Computed values

Calculations on Bi at the Σ17 (530)[001] symmetric tilt grain boundary in bcc Mo (one solute atom per 0.87 nm²) with r²SCAN (remark: this method missed its lab check) yield a segregation energy at the most stable site, relative to a substitutional site in bulk Mo (negative = favorable segregation) of -1.43 eV.